Simulation summary

compound	case	theory	remark	electric quadrupole coupling constant C_Q of the O-17 nucleus [MHz]
InGaZnO4 in the amorphous phase	O atom (bonded to 1 In, 1 Ga and 1 Zn; to 2 In, 1 Ga and 1 Zn without the defect; 3.12 Å from the defect) at an O vacancy (charge 0; the missing O was bonded to 2 In, 1 Ga and 1 Zn; nearest metals In at 1.9 Å, Zn at 2.0 Å, Ga at 2.0 Å, In at 2.1 Å and Zn at 3.3 Å)	HSE06 on r2SCAN geometries	such values missed their lab check; a learned potential made the glass	4.85